First-principles data

With r2SCAN+rVV10, we obtain for LaBiOS2 (P21/m) a net moment of 0.00 μB per atom.
Calculations on CGeLi6N2 (Imm2) with DFT-HSE06 yield a calculated band gap of 2.50 eV.
With a learned potential, which relaxed it where DFT didn't, we obtain for B3Be2Na5O9 (P1) a volume, as a learned potential alone relaxes it of 10.20 Å³ per atom, a formation energy, as a learned potential alone relaxes it of -2.514 eV per atom and an energy above rivals, as a learned potential alone relaxes it of 53 meV per atom.
With DFT-r2SCAN, we obtain for perovskite GaO3Y (Pnma) a density of 6.25 g/cm³, an energy above competing phases of 31 meV/atom and a cohesive energy of 6.10 eV/atom.
Calculations on B4LiMo (P6/mmm) with DFT-r2SCAN yield a net moment of 0.00 μB per atom.
With DFT-HSE06, we obtain for Y2VReN6 (R3) a calculated least direct gap of 2.11 eV.
Calculations on rock-salt MnO (Fm-3m) with DFT-r2SCAN yield a density of 5.48 g/cm³, an energy above competing phases of 30 meV/atom and a cohesive energy of 4.91 eV/atom. When it is measured, the density is 5.365 g/cm³ (manganosite, from cell volume) and the cohesive energy is 4.75 eV per atom (rock-salt).
Calculations on LiNiSn (P4/nmm) with DFT-r2SCAN yield a volume of 17.9 Å³ per atom.